Computed values

PET-MAD-S 1.6 (machine-learned potential) run on tantalum niobium tungsten carbide TaNb3W2C3 in No. 156 finished: c44 = 71.21 GPa, Hill-averaged Poisson ratio = 0.330, longitudinal acoustic velocity (polycrystalline average) = 5.702 km/s, isotropic aggregate VS = 2.874 km/s, Debye temperature derived from elastic moduli = 403.3 K
WC run on TaMn2 intermetallic in No. 139 finished: DOS near EF (about ±0.2 eV) = 1.534 states/eV per atom, mean Fermi speed = 2.372 10⁵ m/s